Calculated properties

## interstitial O atom beneath the Al3Ti(110) surface with Al termination, the most weakly bound atom of an adsorbed layer of 10.0 O atoms/nm² (7 per cell), with the others left on the surface, most stable site 2.15 to 5 Å deep
RPBE on rescaled rev-vdW-DF2 geometries results
remark: the same calculation in rev-vdW-DF2 missed its lab check on pure metals; the layer reconstructs the surface, and other reconstructions may be lower; reference state: metastable, as a structure with one of the layer's atoms under the surface lies lower
relative energy (on-surface oxygen taken as zero): 1.64 eV

## the aqueous conversion of [ScF3(H2O)3] (octahedral, singlet) to [ScF3(H2O)2] (trigonal bipyramidal, singlet), balanced by liquid water
PBE0-D3(BJ)/SMD//B3LYP-D4 with no outer waters results
remark: not checked against measurements
ΔG⦵ at 25 °C: 12.5 kJ mol⁻¹

## a-InGaZnO4 (low density, 4.75 g/cc), O atom (bonded to 1 In, 1 Ga and 1 Zn; to 1 In, 1 Ga and 2 Zn without the defect; 2.38 Å from the defect) at an O vacancy (charge +2; the missing O was bonded to 2 In and 1 Zn; nearest metals In at 2.5 Å, Zn at 2.6 Å, In at 2.7 Å, Ga at 3.3 Å and Ga at 3.6 Å)
r²SCAN results
remark: such values missed their lab check; a learned potential made the glass; the structure isn't a minimum in HSE06; includes a lasting rearrangement of the glass
nuclear quadrupole coupling constant C_Q of ¹⁷O: 4.13 MHz
asymmetry parameter of the nuclear quadrupole interaction: 0.19

## a 6-layer stack of BN in Ab Bc Ab Bc Ab Bc stacking, sites lettered from the bottom, anions in capitals
r2SCAN+rVV10 results
remark: not checked against measurements
layer 5 contribution to the CBM (layers counted from the bottom): 12 %
layer 6 contribution to the CBM (layers counted from the bottom): 4 %